Computed values

BiSbTe3 (Cc); PBE; cell volume per atom 35.7 A^3/atom
PbMgSSe (P63mc, #186); r2SCAN; conduction-band effective mass 0.41 m₀
defect chalcopyrite CdAl2S4, +1.2% biaxial strain in the (110) plane; r2SCAN (remark: doubtful); mh* (harmonic average over directions) 1.545 m₀
LaBiFe2O6 (R3), +0.8% biaxial strain in the (0001) plane; PBEsol (remark: doubtful); E_strain 1.337 meV atom⁻¹; mean in-plane normal stress in the tension-positive convention 2.278 GPa
InVP2Br2 (P-6m2, #187), on the lattice of InVP2I2; revPBE; calculated band-gap energy 0.00 eV
Li4Ag3VO6 (R3, #146); PBE+U; cell volume per atom 12.5 A^3/atom
HgZnSeTe (R3m, #160), -3% biaxial strain in the (10-10) plane; r2SCAN; E_strain 13.97 meV atom⁻¹; mean in-plane normal stress in the tension-positive convention -2.543 GPa
TiFeO4 (C222); PET-OMat-S (machine-learned potential); B0 142 GPa
PbGa2H2 (P-3m1); PBEsol; speed of sound (longitudinal, polycrystalline) 3.358 km s⁻¹; aggregate shear-wave velocity VS 1.811 km s⁻¹; θD from elastic constants 244.0 K
SrVN2 (P21/c, #14); rSCAN; calculated minimum vertical band gap 0.412 eV
Mg3Zn2O5 (R-3m, #166), -4.5% biaxial strain in the (0001) plane, other dimensions held; r2SCAN; calculated band-gap energy 3.30 eV
SnSi5 (I-4m2, #119), -2.4% uniaxial strain along [100]; PBE; calculated band-gap energy 0.23 eV